DFT results

molybdenum in Im-3m, cubic, cleavage along a (100) plane doped with S at Mo sites, 2.52 S per nm² or 1 per 4 primitive cells of the plane, neutral cell, cut between atomic planes 1.58 Å apart
functional: RPBE on rescaled r2SCAN geometries
remark: not checked against measurements; may be of another magnetic state
change in unrelaxed cleavage energy per S atom with respect to the pristine crystal: -2.69 eV
maximum traction under rigid separation (estimated at the r2SCAN peak-traction opening): 32.9 GPa
peak traction change Δσ<sub>max</sub>/σ<sub>max</sub>,0 relative to the pure crystal (estimated at the r²SCAN peak opening): -11.3 %